Task: estimate the optB88-vdW//r²SCAN+rVV10 result for the reaction [C5H7O2]* + RuCpEt(CO)2 → [C5H7O2]Ru(C5H5)Et(CO)* + CO (RuCpEt(CO)2 = dicarbonyl(cyclopentadienyl)(ethyl)ruthenium) at a full inhibitor layer of acetylacetone (enol) (bound by Hacac + NH2* → C5H7O2* + NH3; 3.4 per nm²), less one molecule per cell, on a-Si3N4 with 4.3 NH2/nm² and 4.3 NH/nm² (1.16 nm² surface unit cell) (remark: not checked against measurements; an unconfirmed saddle; its edge-sharing tetrahedra may be unusually reactive; one patch of a glass that a learned potential made; the slab has a lower form).
Answer: saddle-point energy relative to the isolated reactants 1.33 eV and activation energy from the adsorbed state 2.48 eV

Q: What does r²SCAN+rVV10 give for the reaction Ru(tmm)(CO)3 → Ru(tmm)(CO)2* + CO (Ru(tmm)(CO)3 = tricarbonyl(trimethylenemethane)ruthenium) at a full inhibitor layer of 2,2,6,6-tetramethyl-3,5-heptanedione (enol) (bound by Hthd + OH* → C11H19O2* + H2O; 1.4 per nm²) on amorphous SiO2 with 4.1×10¹⁴ OH/cm² (1.45 nm² surface unit cell) (remark: not checked against measurements; an unconfirmed saddle; one patch of a glass that a learned potential made; the reference layer relaxed to a lower form; the slab has a lower form)?
A: The saddle-point energy relative to the isolated reactants is 1.70 eV, the activation energy from the adsorbed state is 2.26 eV and the ΔE‡ shift of the TS level by the inhibitor (inhibited − uninhibited, best site on each) is 0.67 eV.

Task: estimate the rev-vdW-DF2//r²SCAN+rVV10 result for the reaction [C7H5O]* + Hf(NMe2)4 → NMe2* + [C7H5O]Hf(NMe2)3* (Hf(NMe2)4 = tetrakis(dimethylamido)hafnium) at a full inhibitor layer of benzaldehyde (bound by benzaldehyde → C7H5O* + ½ H2; 2.5 per nm²), less one molecule per cell, on clean Ru(0001) surface (1.57 nm² surface unit cell) (remark: not checked against measurements; from a constrained structure, not a true saddle; the true top may be higher).
Answer: saddle-point energy relative to the isolated reactants -0.63 eV

Task: estimate the rev-vdW-DF2//r²SCAN+rVV10 result for the reaction [C2H5O]* + MoCl5 → Cl* + [C2H5O]MoCl4 at a full inhibitor layer of ethanol (bound by EtOH → C2H5O* + ½ H2; 6.7 per nm²) on clean W(110) surface (1.48 nm² surface unit cell) (remark: not checked against measurements; a lower path may exist; from a constrained structure, not a true saddle).
Answer: saddle-point energy relative to the isolated reactants 0.06 eV

Q: What does r²SCAN+rVV10 give for the reaction Hf(NEtMe)4 → HfC12H32N4(H)* (in which the surface's O-H bond parts, with what it took from the surface in brackets; Hf(NEtMe)4 = tetrakis(ethylmethylamido)hafnium) at a full inhibitor layer of trimethoxy(propyl)silane (bound by Si(nPr)(OMe)3 + H* → SiC5H13O2* + CH4O; 2.5 per nm²) on amorphous HfO2 with 6.7×10¹⁴ OH/cm² (1.19 nm² surface unit cell) (remark: not checked against measurements; an unconfirmed saddle; one patch of a glass that a learned potential made)?
A: The saddle-point energy relative to the isolated reactants is 1.25 eV, the activation energy from the adsorbed state is 2.00 eV and the ΔE‡ shift of the TS level by the inhibitor (inhibited − uninhibited, best site on each) is 2.87 eV.

Task: estimate the optB88-vdW//r²SCAN+rVV10 result for the reaction [C4H9O3P]H* + MoCl5 → [C4H9O3P]MoCl4* + HCl at a full inhibitor layer of butylphosphonic acid (bound by BuPO3H2 + OH* → PC4H10O3* + H2O; 5.4 per nm²), less one molecule per cell, on amorphous Al2O3 with 7.2 OH per nm² (1.11 nm² cell) (remark: not checked against measurements; from a constrained structure, not a true saddle; one patch of a glass that a learned potential made; the reference layer relaxed to a lower form; the slab has a lower form; the true top may be higher).
Answer: saddle-point energy relative to the isolated reactants -0.86 eV and activation energy from the adsorbed state 0.65 eV

Q: What does rev-vdW-DF2//r²SCAN+rVV10 give for the reaction Mo(cht)(CO)3 → Mo(cht)(CO)2* + CO* (Mo(cht)(CO)3 = tricarbonyl(cycloheptatriene)molybdenum) on bare TiN(100) (1.16 nm² cell) (remark: r2SCAN+rVV10 missed its lab check on barriers)?
A: The saddle-point energy relative to the isolated reactants is -0.58 eV.

Q: What does r²SCAN+rVV10 give for the reaction Si2Cl6 → Si2Cl5* + Cl* at a full inhibitor layer of butanethiol (bound by BuSH → C4H9S* + ½ H2; 6.1 per nm²) on bare Cu(111) (1.48 nm² cell) (remark: not checked against measurements; a surface atom is drawn up, over an unknown barrier; from a constrained structure, not a true saddle; its electronic state is in doubt)?
A: The saddle-point energy relative to the isolated reactants is 4.99 eV, the activation energy from the adsorbed state is 5.31 eV and the ΔE‡ shift of the TS level by the inhibitor (inhibited − uninhibited, best site on each) is 5.00 eV.